r²SCAN predicts that Li2O (P42/mnm, tetragonal) has a rms displacement at 298 K (Li, c) of 0.096 Å, a rms displacement at 298 K (Li, perpendicular to c) of 0.118 Å, a rms displacement at 298 K (O, c) of 0.072 Å and a rms displacement at 298 K (O, perpendicular to c) of 0.098 Å.

r2SCAN+U predicts that CoNiZnF6 (P-31c, trigonal) has a rms displacement at 298 K (F, c) of 0.099 Å and a rms displacement at 298 K (F, perpendicular to c) of 0.093 Å.

r²SCAN gives CaMg2Au (Cmcm) a rms displacement at 298 K (Ca, a) of 0.112 Å, a rms displacement at 298 K (Ca, b) of 0.101 Å, a rms displacement at 298 K (Ca, c) of 0.126 Å, a rms displacement at 298 K (Mg, a) of 0.112 Å, a rms displacement at 298 K (Mg, b) of 0.120 Å and a rms displacement at 298 K (Mg, c) of 0.105 Å.

r²SCAN predicts that RhBa2OF6 (Cc, monoclinic) has a rms displacement at 298 K (O, a) of 0.113 Å, a rms displacement at 298 K (O, b) of 0.099 Å, a rms displacement at 298 K (O, c) of 0.071 Å, a rms displacement at 298 K (F, a) of 0.119 Å, a rms displacement at 298 K (F, b) of 0.120 Å and a rms displacement at 298 K (F, c) of 0.115 Å.

r2SCAN+U gives CoLi2Cl4 (P2/m, monoclinic) a rms displacement at 298 K (Li, a) of 0.175 Å, a rms displacement at 298 K (Li, b) of 0.160 Å, a rms displacement at 298 K (Li, c) of 0.175 Å, a rms displacement at 298 K (Co, a) of 0.122 Å, a rms displacement at 298 K (Co, b) of 0.100 Å and a rms displacement at 298 K (Co, c) of 0.114 Å.

r2SCAN+U gives RbMnF4·H2O (C2/c) a rms displacement at 298 K (F, a) of 0.141 Å, a rms displacement at 298 K (F, b) of 0.160 Å and a rms displacement at 298 K (F, c) of 0.171 Å.

r²SCAN gives IrCa3O6 (P21/c, monoclinic) a rms displacement at 298 K (Ca, a) of 0.086 Å, a rms displacement at 298 K (Ca, b) of 0.079 Å, a rms displacement at 298 K (Ca, c) of 0.090 Å, a rms displacement at 298 K (Ir, a) of 0.057 Å, a rms displacement at 298 K (Ir, b) of 0.055 Å and a rms displacement at 298 K (Ir, c) of 0.059 Å.

r²SCAN predicts that Ta2Pd3S8 (Pbam) has a rms displacement at 298 K (Pd, a) of 0.087 Å, a rms displacement at 298 K (Pd, b) of 0.088 Å, a rms displacement at 298 K (Pd, c) of 0.086 Å, a rms displacement at 298 K (Ta, a) of 0.081 Å, a rms displacement at 298 K (Ta, b) of 0.083 Å and a rms displacement at 298 K (Ta, c) of 0.073 Å.